First-principles data

With r2SCAN+rVV10, we obtain for cubic CaIn3 (Pm-3m) a crystal density of 6.35 g/cc, an E_hull (compound itself excluded from the hull) of 22 meV per atom, an E_coh per atom of 2.96 eV per atom and a DOS(EF) of 0.39 per eV per atom.

Calculations on SrGe7P10 (P1) with GGA-PBEsol yield a crystal density of 3.98 g/cc and an E_hull (compound itself excluded from the hull) of 60 meV per atom.

Experiment gives TiS2 (P-3m1) a density of 3.28 g/cm³. With rev-vdW-DF2, we obtain for TiS2 (R-3m) a crystal density of 3.00 g/cc, an E_hull (compound itself excluded from the hull) of 28 meV per atom and a DOS(EF) of 0.10 per eV per atom.

With r²SCAN, we obtain for tetragonal Hf3B2 (P4/mbm) a crystal density of 12.72 g/cc, an E_hull (compound itself excluded from the hull) of 160 meV per atom, an E_coh per atom of 6.78 eV per atom and a DOS(EF) of 0.89 per eV per atom.

With r2SCAN+rVV10, we obtain for monoclinic YCu2ScTe4 (P2/m) a crystal density of 5.98 g/cc, an E_hull (compound itself excluded from the hull) of 29 meV per atom and an E_coh per atom of 4.33 eV per atom.

Experimentally, HgF2 (Fm-3m) has a cohesive energy of 2.25 eV per atom (heats of formation). Calculations on HgF2 (Fm-3m) with r²SCAN yield a crystal density of 9.28 g/cc, an E_hull (compound itself excluded from the hull) of -220 meV per atom and an E_coh per atom of 2.35 eV per atom.

With r²SCAN, we obtain for Cr2C (Pnnm) (no spin) a crystal density of 6.68 g/cc, an E_coh per atom of 4.80 eV per atom and a DOS(EF) of 0.867 per eV per atom.

Calculations on triclinic PbLa16Ni7Ir8O48 (P-1) with r2SCAN+U yield a crystal density of 8.45 g/cc, an E_hull (compound itself excluded from the hull) of 24 meV per atom and a DOS(EF) of 0.13 per eV per atom.

In experiments on BP (F-43m), the density is 2.97 g/cm³ (cubic, theoretical density) and the cohesive energy is 984 kJ/mol (heats of formation). Calculations on zinc blende boron phosphide with r2SCAN+rVV10 yield a crystal density of 2.98 g/cc and an E_coh per atom of 5.42 eV per atom.

Calculations on monoclinic Sc3WO7 (C2) (no spin) with r²SCAN yield a crystal density of 5.77 g/cc and an E_coh per atom of 6.90 eV per atom.

As measured, BaGa2As2 (phase not stated) has a density of 5.53 g/cm³ (200 K, calculated from X-ray cell). Calculations on BaGa2As2 (P21/c) with r2SCAN+rVV10 yield a crystal density of 5.56 g/cc, an E_hull (compound itself excluded from the hull) of -30 meV per atom and an E_coh per atom of 3.70 eV per atom.

Calculations on monoclinic Hf5N2 (C2/c) with r2SCAN+rVV10 yield a crystal density of 13.37 g/cc, an E_hull (compound itself excluded from the hull) of 23 meV per atom, an E_coh per atom of 7.35 eV per atom and a DOS(EF) of 0.55 per eV per atom.

With r²SCAN, we obtain for TaPd8 (I4/mmm) a crystal density of 12.67 g/cc, an E_hull (compound itself excluded from the hull) of -38 meV per atom, an E_coh per atom of 4.86 eV per atom and a DOS(EF) of 0.62 per eV per atom.

As measured, Tl4GeS4 (monoclinic) has a density of 6.83 g/cm³ (X-ray density). With r²SCAN, we obtain for Tl4GeS4 (Cc) a crystal density of 6.55 g/cc, an E_hull (compound itself excluded from the hull) of -26 meV per atom and an E_coh per atom of 3.18 eV per atom.

Experiment gives PuSi2 (P6/mmm) a density of 9.18 g/cm³ (β, hexagonal β-USi2 type, X-ray density). Calculations on PuSi2 (P6/mmm) with r²SCAN yield a crystal density of 8.85 g/cc, an E_hull (compound itself excluded from the hull) of -78 meV per atom, an E_coh per atom of 4.80 eV per atom and a DOS(EF) of 0.42 per eV per atom.

Calculations on ZrTiS6 (Pm) with r2SCAN+rVV10 yield a crystal density of 3.48 g/cc, an E_hull (compound itself excluded from the hull) of 17 meV per atom and an E_coh per atom of 4.95 eV per atom.

Calculations on triclinic Sr16Y7Bi8SiO48 (P-1) with r2SCANh yield a crystal density of 6.43 g/cc.

With r²SCAN, we obtain for orthorhombic SrNiGe2 (Cmcm) a crystal density of 6.14 g/cc, an E_hull (compound itself excluded from the hull) of -9 meV per atom, an E_coh per atom of 4.09 eV per atom and a DOS(EF) of 0.51 per eV per atom.

With r2SCAN+rVV10, we obtain for Gd2NCl2 (P-3m1) a crystal density of 6.28 g/cc, an E_hull (compound itself excluded from the hull) of -2 meV per atom, an E_coh per atom of 5.45 eV per atom and a DOS(EF) of 0.24 per eV per atom.

With r²SCAN, we obtain for tetragonal TaMo2Be2 (P4/mbm) a crystal density of 10.07 g/cc, an E_hull (compound itself excluded from the hull) of 6 meV per atom, an E_coh per atom of 5.64 eV per atom and a DOS(EF) of 0.32 per eV per atom.

In the lab, PtSi (MnP type, Pnma) shows a density of 12.394 g/cm³ (X-ray density). Calculations on PtSi (P4/nmm) with r²SCAN yield a crystal density of 12.76 g/cc, an E_hull (compound itself excluded from the hull) of 71 meV per atom, an E_coh per atom of 5.79 eV per atom and a DOS(EF) of 0.12 per eV per atom.

With r2SCAN+rVV10, we obtain for tetragonal AgCuZnSnTe4 (I-4) a crystal density of 6.03 g/cc, an E_hull (compound itself excluded from the hull) of 26 meV per atom and an E_coh per atom of 3.04 eV per atom.

With B3LYP, we obtain for rhombohedral TiZn8In7P8S8 (R3m) a crystal density of 4.08 g/cc and an E_hull (compound itself excluded from the hull) of 79 meV per atom.

With r²SCAN, we obtain for tetragonal Tb2Mg (I4/mmm) a crystal density of 6.46 g/cc and a DOS(EF) of 0.95 per eV per atom.

With r2SCAN+rVV10, we obtain for tetragonal KRuP (P4/nmm) a crystal density of 3.50 g/cc, an E_hull (compound itself excluded from the hull) of -51 meV per atom, an E_coh per atom of 4.36 eV per atom and a DOS(EF) of 0.34 per eV per atom.

In experiments on EuBr3 (Cmcm), the density is 5.4 g/cm³ (orthorhombic). Calculations on orthorhombic europium(III) bromide (EuBr3) (Cmcm) with r2SCAN+rVV10 yield a crystal density of 5.51 g/cc, an E_hull (compound itself excluded from the hull) of 16 meV per atom, an E_coh per atom of 3.56 eV per atom and a DOS(EF) of 0.88 per eV per atom.

With r²SCAN, we obtain for orthorhombic SrCu3Ga2 (Cmcm) a crystal density of 6.59 g/cc, an E_hull (compound itself excluded from the hull) of 43 meV per atom, an E_coh per atom of 3.45 eV per atom and a DOS(EF) of 0.42 per eV per atom.

With r²SCAN, we obtain for cubic Zr4BC3 (Pm-3m) (no spin) a crystal density of 6.36 g/cc, an E_coh per atom of 7.32 eV per atom and a DOS(EF) of 0.248 per eV per atom.

With r²SCAN, we obtain for monoclinic Mg2RhSi2 (C2/m) a crystal density of 4.14 g/cc, an E_hull (compound itself excluded from the hull) of 11 meV per atom, an E_coh per atom of 4.14 eV per atom and a DOS(EF) of 0.26 per eV per atom.

Calculations on CaPtGa3 (I4mm) with r2SCAN+rVV10 yield a crystal density of 7.75 g/cc, an E_hull (compound itself excluded from the hull) of 29 meV per atom, an E_coh per atom of 4.20 eV per atom and a DOS(EF) of 0.36 per eV per atom.

With r2SCAN+rVV10, we obtain for monoclinic Nb2O2(Se2O5)(SeO3)2 (Pc) a crystal density of 4.40 g/cc, an E_hull (compound itself excluded from the hull) of -14 meV per atom and an E_coh per atom of 4.80 eV per atom.

Calculations on cubic Ba4Zr3TiO12 (Im-3m) with r2SCAN+rVV10 yield a crystal density of 6.21 g/cc, an E_hull (compound itself excluded from the hull) of 9 meV per atom and an E_coh per atom of 6.91 eV per atom.